Simulation summary

r²SCAN predicts that an In-for-Cd substitution paired with a P-for-Te substitution (In_Cd–P_Te) in sphalerite-type cadmium telluride (charge 0) (remark: such values missed their lab check, which had only other elements) has a ΔE_B(Cd 3d) relative to the perfect crystal (initial state, mean of 3 atoms 3.2 Å from the defect centre) of -0.18 eV, a ΔE_B(Te 3d) relative to the perfect crystal (initial state, mean of 3 atoms 3.6 Å from the defect centre) of 0.24 eV, a ΔE_B(Te 3d) relative to the perfect crystal (initial state, mean of 5 atoms 4.8 Å from the defect centre) of -0.06 eV, a ΔE_B(Te 3d) relative to the perfect crystal (initial state, mean of 3 atoms 5.6 Å from the defect centre) of -0.08 eV and a ΔE_B(Cd 3d) relative to the perfect crystal (initial state, mean of 2 atoms 6.0 Å from the defect centre) of 0.10 eV.